wurtzite SiGe in P63mc, (11-20) surface, 5.9 Å film, hydrogen-capped / MACE-MPA-0 (machine-learned potential) / E$_{surf}$ with the bulk solid and H$_{2}$ molecules as reference states 0.175 J/m^2
diamond-cubic germanium, (111) surface, H-capped slab of thickness 13.1 Å / DFT (r2SCAN) (remark: doubtful: it includes the strain energy of another functional's geometry) / E$_{surf}$ with the bulk solid and H$_{2}$ molecules as reference states 0.315 J/m^2
3C-SiC in F-43m, (110) surface, 7.7 Å film, hydrogen-capped / DFT (PBE) (remark: doubtful: it includes the strain energy of another functional's geometry) / E$_{surf}$ with the bulk solid and H$_{2}$ molecules as reference states -0.073 J/m^2